Task: estimate the HSE06 (partly with r2SCAN force constants) + T-matrix result for a zirconium atom occupying a carbon lattice site in 4H-SiC (4H phase, Zr displaced from the quasi-cubic C site on relaxation, +1 charge state with 1 unpaired spin) (remark: not checked against measurements; the defect's scattering is probably a little low; a weak resonance can come from the cell's size; leaves out scattering by the defect's spin or reorientation; from a small supercell, whose images affect the defect strongly).
Answer: ν_res for phonon scattering 4.6 THz

Q: What does PBEsol (partly with r2SCAN force constants) + T-matrix give for a substitutional magnesium impurity in diamond (C) (net charge -2 e) (remark: not checked against measurements; from a small supercell, whose images affect the defect strongly)?
A: The ν_res for phonon scattering is 9.2 THz.

Q: What does r2SCAN + T-matrix give for a nickel atom occupying an aluminum lattice site in sapphire (Al₂O₃) (q = -1, spin state 2S = 2) (remark: not checked against measurements; the defect's scattering is probably a little low; a weak resonance can come from the cell's size; leaves out scattering by the defect's spin or reorientation)?
A: The ν_res for phonon scattering is 6.0 THz.

Q: What does HSE06 (partly with r2SCAN force constants) + T-matrix give for a substitutional yttrium impurity in Si (relaxed off-site Y configuration, -1 charge state) (remark: not checked against measurements; from a small supercell, whose images affect the defect strongly; rough, as an atom is too loosely held to be harmonic)?
A: The ν_res for phonon scattering is 1.1 THz.

Q: What does r2SCAN + T-matrix give for an interstitial copper atom in GaP (net charge +1 e) (remark: not checked against measurements; the defect's scattering is probably a little low; a weak resonance can come from the cell's size)?
A: The ν_res for phonon scattering is 1.8 THz.

Task: estimate the r2SCAN + T-matrix result for an yttrium atom occupying a gallium lattice site in GaAs (neutral charge state) (remark: not checked against measurements).
Answer: ν_res for phonon scattering 1.5 THz

Task: estimate the HSE06 (partly with r2SCAN force constants) + T-matrix result for Be on Al's site in zinc-blende AlP [F-43m] (charge -1) (remark: not checked against measurements; the defect's scattering is probably a little low; a weak resonance can come from the cell's size).
Answer: ν_res for phonon scattering 6.4 THz

Task: estimate the HSE06 (partly with r2SCAN force constants) + T-matrix result for Zn on B's site in BN [F-43m] (charge +1, 2 unpaired electrons) (remark: not checked against measurements; the defect's scattering is probably a little low; a weak resonance can come from the cell's size; leaves out scattering by the defect's spin or reorientation; rough, as its spin state depends on the k-points).
Answer: ν_res for phonon scattering 6.3 THz

Q: What does HSE06 (partly with r2SCAN force constants) + T-matrix give for a vacant As lattice site in AlAs (net charge +1 e) (remark: not checked against measurements; the defect's scattering is probably a little low; a weak resonance can come from the cell's size; a lower structure may have been missed; this charge state may not be the stable one; rough, as an atom is too loosely held to be harmonic)?
A: The ν_res for phonon scattering is 0.95 THz.

Task: estimate the HSE06 (partly with r2SCAN force constants) + T-matrix result for Rh on Ga's site in wurtzite GaN [P63mc] (charge +2) (remark: not checked against measurements; the defect's scattering is probably a little low; a weak resonance can come from the cell's size; from a small supercell, whose images affect the defect strongly).
Answer: ν_res for phonon scattering 3.6 THz

Task: estimate the HSE06 (partly with r2SCAN force constants) + T-matrix result for a fluorine atom occupying a phosphorus lattice site in InP (uncharged defect, fluorine relaxed away from the ideal site, effectively an interstitial with an adjacent vacancy) (remark: not checked against measurements; rough, as an atom is too loosely held to be harmonic).
Answer: ν_res for phonon scattering 3.1 THz

Task: estimate the HSE06 (partly with r2SCAN force constants) + T-matrix result for a ruthenium atom occupying a boron lattice site in zincblende BP (net charge +1 e) (remark: not checked against measurements; from a small supercell, whose images affect the defect strongly).
Answer: ν_res for phonon scattering 3.8 THz

Task: estimate the HSE06 (partly with r2SCAN force constants) + T-matrix result for a molybdenum atom occupying a boron lattice site in zincblende BAs (q = +1, spin state 2S = 2) (remark: not checked against measurements; leaves out scattering by the defect's spin or reorientation; from a small supercell, whose images affect the defect strongly).
Answer: ν_res for phonon scattering 2.5 THz

Q: What does r2SCAN + T-matrix give for a substitutional yttrium impurity in Ge (relaxed off-site Y configuration, +1 charge state) (remark: not checked against measurements; rough, as an atom is too loosely held to be harmonic; sensitive to a small gap between the defect's levels)?
A: The ν_res for phonon scattering is 0.90 THz.

Task: estimate the r2SCAN + T-matrix result for a vacant N lattice site in beta-Si₃N₄ (defect of charge +1 at the 6h site of N) (remark: not checked against measurements; the defect's scattering is probably a little low; a weak resonance can come from the cell's size; this method makes the pure crystal's conductivity far too high; a lower structure may have been missed; this charge state may not be the stable one).
Answer: ν_res for phonon scattering 4.4 THz

Q: What does HSE06 (partly with r2SCAN force constants) + T-matrix give for a fluorine atom occupying a nitrogen lattice site in InN (net charge +2 e) (remark: not checked against measurements; the defect's scattering is probably a little low; a weak resonance can come from the cell's size)?
A: The ν_res for phonon scattering is 2.1 THz.

Q: What does PBEsol (partly with r2SCAN force constants) + T-matrix give for a selenium atom occupying a nitrogen lattice site in AlN (net charge +1 e) (remark: not checked against measurements; the defect's scattering is probably a little low; a weak resonance can come from the cell's size)?
A: The ν_res for phonon scattering is 3.6 THz.